Simulation summary

When substitutional Sb at the Ni site 0.5 Å below the Ni/Si-terminated NiSi(111) surface (unit cell with b < a < c) is calculated with r²SCAN+rVV10 on rescaled rev-vdW-DF2 geometries (remark: the same calculation in rev-vdW-DF2 missed its lab check on pure metals; a host atom moved far off its site; metastable, as the impurity lies lower away from the site; reference state: metastable, as a structure with a displaced host atom lies over 1 eV lower), the solute segregation energy (zero at the corresponding site 4.0 Å deep, negative where this site is more stable) is -3.66 eV. When Mo_Sc at the (111) APB in scandium trialuminide (Pm-3m) (rigid-body shift (1/2)[1-10]) is calculated with RPBE on rescaled r²SCAN geometries (VASP) (remark: not checked against measurements; the reference site may not be converged), the ΔE_seg (site adjacent to the fault plane, nearest position, negative = segregation favored) is -0.720 eV. When Tl substituting for In at an IDB*-type inversion domain boundary on (10-10) in indium(III) nitride (P6_3mc) (net charge 0 e) is calculated with HSE06 on r²SCAN geometries (remark: not checked against measurements), the ΔE_seg (site adjacent to the fault plane, nearest position, negative = segregation favored) is -0.018 eV. We ran RPBE on r²SCAN geometries on Pd replacing Zr at the I2 fault, (0001) plane, in zirconium (P6_3/mmc) (remark: not checked against measurements) and found that its ΔE_seg (site adjacent to the fault plane, nearest position, negative = segregation favored) is -0.002 eV and its E_seg at the most stable site near the fault, negative for binding is -0.157 eV.